## Ta at the coincidence interface of Cu(111) with Al-terminated α-Al2O3(0001), most stable site, one solute atom per 0.72 nm², matched at 13:4 surface cells, rotated by 13.9°, Al2O3 strained by -4.2% and -4.2%
r2SCAN results
remark: an idealized interface, with no sites tried inside the Al2O3
shortest Ta–O interatomic distance involving the solute: 2.06 Å
shortest Ta–Cu interatomic distance involving the solute: 2.37 Å
shortest Ta–Al interatomic distance involving the solute: 2.80 Å
Bader charge of the tantalum solute: 1.72 e
Hirshfeld spin moment of the Ta solute: 0.23 μB
Voronoi cell volume of the Ta solute: 12.3 Å3